DFT-r2SCAN predicts that the manganese technetium oxide MnTcO₃ (R3c) has an average volume per atom of 11.0 A^3/atom.